First-principles data

According to r2SCAN, SrLaCu2Si2 (P-3m1) has a wavelength (dip in reflectance) of 480 nm and a reflectance (dip in reflectance) of 28 %.
According to r2SCAN, AlRu5Hf2B2 (P4/mbm, no. 127) has a wavelength (dip in reflectance) of 660 nm and a reflectance (dip in reflectance) of 41 %.
According to r2SCAN, GaPd12Y4 (Im-3m, no. 229) has a wavelength (dip in reflectance) of 700 nm and a reflectance (dip in reflectance) of 52 %.
According to r2SCAN, ZnTiHf (P4/nmm, no. 129) has a wavelength (dip in reflectance) of 480 nm and a reflectance (dip in reflectance) of 51 %.
According to r2SCAN, GaInNi4La2 (P-3m1, no. 164) has a wavelength (dip in reflectance) of 740 nm and a reflectance (dip in reflectance) of 52 %.
At the r2SCAN+rVV10 level, SrCa5Bi6 (P2/m) shows a wavelength (dip in reflectance) of 430 nm and a reflectance (dip in reflectance) of 30 %.
According to r2SCAN, Sr3Si5 (P-62m, no. 189) has a wavelength (dip in reflectance) of 660 nm and a reflectance (dip in reflectance) of 37 %.
At the r2SCAN level, Y2CuAg (Amm2) shows a wavelength (dip in reflectance) of 400 nm and a reflectance (dip in reflectance) of 35 %.
At the r2SCAN level, Ir3ErB2 (P6/mmm, no. 191) shows a wavelength (dip in reflectance) of 690 nm and a reflectance (dip in reflectance) of 51 %.
According to r2SCAN, Al2Pt2MgCa (P-3m1, no. 164) has a wavelength (dip in reflectance) of 440 nm and a reflectance (dip in reflectance) of 30 %.
According to r2SCAN, In2AuNa3 (Fd-3m, no. 227) has a wavelength (dip in reflectance) of 430 nm and a reflectance (dip in reflectance) of 50 %.
At the r2SCAN level, La6ScZn5 (Cmmm) shows a wavelength (dip in reflectance) of 540 nm and a reflectance (dip in reflectance) of 58 %.
At the r2SCAN level, TiCrMnAl (F-43m) shows a wavelength (dip in reflectance) of 400 nm and a reflectance (dip in reflectance) of 48 %.
At the r2SCAN level, In2Ag4MgCa (R-3m, no. 166) shows a wavelength (dip in reflectance) of 420 nm and a reflectance (dip in reflectance) of 61 %.
According to r2SCAN, In6Au3Sr2 (P-62m, no. 189) has a wavelength (dip in reflectance) of 440 nm and a reflectance (dip in reflectance) of 58 %.
At the r2SCAN level, GaIr2La2 (Immm, no. 71) shows a wavelength (dip in reflectance) of 540 nm and a reflectance (dip in reflectance) of 44 %.
At the r2SCAN level, CaZnGaAl2 (I4mm) shows a wavelength (dip in reflectance) of 440 nm and a reflectance (dip in reflectance) of 56 %.
According to r2SCAN, Ga5Zn2Hf (C2/m, no. 12) has a wavelength (dip in reflectance) of 570 nm and a reflectance (dip in reflectance) of 66 %.
At the r2SCAN level, skutterudite Os4PrAs12 shows a wavelength (dip in reflectance) of 530 nm and a reflectance (dip in reflectance) of 43 %.
According to r2SCAN+rVV10, AuAsTe (P-1, no. 2) has a wavelength (dip in reflectance) of 550 nm and a reflectance (dip in reflectance) of 46 %.
According to r2SCAN, InCuNiTi (F-43m, no. 216) has a wavelength (dip in reflectance) of 610 nm and a reflectance (dip in reflectance) of 42 %.
At the r2SCAN level, AuLiSb (F-43m, no. 216) shows a wavelength (dip in reflectance) of 500 nm and a reflectance (dip in reflectance) of 7 %.
At the r2SCAN level, AlIn2Hf6 (P-62m, no. 189) shows a wavelength (dip in reflectance) of 460 nm and a reflectance (dip in reflectance) of 36 %.
At the r2SCAN level, GaHfTe (P4/nmm) shows a wavelength (dip in reflectance) of 600 nm and a reflectance (dip in reflectance) of 33 %.
At the r2SCAN level, AgBiO(AsO4) (C2/c) shows a wavelength (dip in reflectance) of 580 nm and a reflectance (dip in reflectance) of 10 %.
At the r2SCAN level, Ag6YO8Cl (Fm-3m, no. 225) shows a wavelength (dip in reflectance) of 610 nm and a reflectance (dip in reflectance) of 19 %.
At the r2SCAN level, Ag2Au (Cmcm) shows a wavelength (dip in reflectance) of 420 nm and a reflectance (dip in reflectance) of 37 %.
At the r2SCAN level, Y2HfN3 (I4/mmm) shows a wavelength (dip in reflectance) of 570 nm and a reflectance (dip in reflectance) of 2 %.
At the r2SCAN level, Ti2PdPtCu2In2 (P-4m2) shows a wavelength (dip in reflectance) of 510 nm and a reflectance (dip in reflectance) of 41 %.
According to r2SCAN+rVV10, ZrSrAs2 (R-3m, no. 166) has a wavelength (dip in reflectance) of 450 nm and a reflectance (dip in reflectance) of 25 %.
According to r2SCAN, Mg6GaSn (P4/mmm) has a wavelength (dip in reflectance) of 480 nm and a reflectance (dip in reflectance) of 75 %.
At the r2SCAN level, Pt2Ni3Ta2 (C2/m, no. 12) shows a wavelength (dip in reflectance) of 600 nm and a reflectance (dip in reflectance) of 50 %.